Q: What does r²SCAN, Reuss's bound at 300 K give for Ac2 O4 Ra1 (space group #227)?
A: The r2SCAN Reuss-averaged bulk modulus at 300 K is 79.6 GPa.

Q: What does r²SCAN+rVV10, Reuss's bound at 300 K give for Li26AgBi9 (space group P63/mcm)?
A: The r2SCAN Reuss-averaged bulk modulus at 300 K is 25.1 GPa.

Task: estimate the r²SCAN, Reuss's bound at 300 K result for B8 Mo3 Ti1 (space group #11).
Answer: r2SCAN Reuss-averaged bulk modulus at 300 K 289.0 GPa

Task: estimate the r²SCAN, Reuss's bound at 300 K result for Na1 O6 V3 (space group #176).
Answer: r2SCAN Reuss-averaged bulk modulus at 300 K 163.9 GPa

Task: estimate the r²SCAN, Reuss's bound at 300 K result for Sc16RuGa6Al9 (space group Fm-3m).
Answer: r2SCAN Reuss-averaged bulk modulus at 300 K 80.3 GPa

Task: estimate the r²SCAN, Reuss's bound at 300 K result for Mg2NbN3 (space group Cc).
Answer: r2SCAN Reuss-averaged bulk modulus at 300 K 150.7 GPa

Q: What does r²SCAN, Reuss's bound at 300 K give for La3 O13 Pa1 Th3 (space group #146)?
A: The r2SCAN Reuss-averaged bulk modulus at 300 K is 157.8 GPa.

Task: estimate the r²SCAN, Reuss's bound at 300 K result for Mg2 Mo1 O4 (space group #227).
Answer: r2SCAN Reuss-averaged bulk modulus at 300 K 157.9 GPa